Computed values

r2SCAN predicts that an additional Cl atom in a-Ta50C25N25 (in one cell, at the highest saddle of the easiest endless path, with nearby atoms Ta 2.29, Ta 2.32, C 2.40, Ta 2.41, C 2.54, C 2.59, N 2.59, C 2.62 Å away) (remark: a learned potential made the glass; no mode is imaginary here, as the unstable one also moves the host) has a Cl vibrational frequency (frozen host, lowest of three modes) of 58 cm⁻¹, a rigid-host ν_vib(Cl) for the middle of the three modes of 386 cm⁻¹ and a highest of the three normal-mode frequencies of chlorine in a rigid host of 487 cm⁻¹.